According to r2SCAN + T-matrix and Boltzmann transport, a calcium dopant on an indium site (Ca$_\text{In}$) in rhombohedral ZnInGaO$_{4}$ (space group R3m) (ordered structure, charge state -1, phonon-carrier scattering neglected, directionally averaged) (remark: this method missed its lab check on dopants that give free carriers; the defect's scattering is probably a little low; the real, disordered material conducts heat much less well) has a lattice thermal conductivity at 300 K for a defect concentration of 1 × 10¹⁷ cm⁻³ of 24.8 W m⁻¹ K⁻¹, a κ$_{L}$ at 300 K with 1 × 10¹⁸ defects/cm³ of 24.7 W m⁻¹ K⁻¹, a phononic thermal conductivity at 300 K with 1 × 10¹⁹ defects per cubic centimetre of 24.5 W m⁻¹ K⁻¹, a κ$_{latt}$(300 K) at a defect concentration of 1×10²⁰ cm⁻³ of 23.0 W m⁻¹ K⁻¹ and a phonon heat conductivity for 1 × 10²¹ defects per cubic centimeter at 300 K of 16.4 W m⁻¹ K⁻¹.

At the r2SCAN+rVV10 level, the reaction Ru(chd)(CO)3 → Ru(chd)(CO)2* + CO (Ru(chd)(CO)3 = tricarbonyl(1,3-cyclohexadiene)ruthenium) at a full inhibitor layer of bis(dimethylamino)dimethylsilane (bound by SiMe2(NMe2)2 + H* → SiC4H12N* + C2H7N; 2.1 per nm²) on non-crystalline SiO$_{2}$ with 4.1 surface OH groups per square nanometer (1.45 nm² supercell) (remark: one patch of a glass that a learned potential made; the slab has a lower form) shows an atoms-in-molecules (AIM) charge of the reacting O atom at the transition state of -1.46 e, an atoms-in-molecules (AIM) charge of the reacting Ru atom at the transition state of 0.81 e and an atoms-in-molecules (AIM) charge of the reacting C atom at the transition state of 1.14 e.